{"compound": "α-cristobalite SiO2(101) surface with 2.4 OSi(CH3)3 and 2.4 OH groups per nm²", "system": "Ti atom (bonded to 4 Br, and to O of the surface) of intact adsorbed TiBr4, coverage 0.61 per nm²", "method": "r2SCAN ΔSCF on r2SCAN+rVV10 geometries", "remark": "not checked against measurements; one of several forms of this termination; less sure for a transition metal in a compound", "initial-state part of BE(Ti 2p3/2) − BE(2p3/2 of Ti bonded to 4 Br in TiBr4 gas) [eV]": -0.47}